Computed values

When A15 Nb3Ga in Pm-3n is calculated with r²SCAN, the magnetic moment per atom is 0.00 μ_B/atom.
When MnMo2Cl12 in R-3 is calculated with r2SCAN+U+rVV10, the volume per atom is 23.6 Å³ per atom.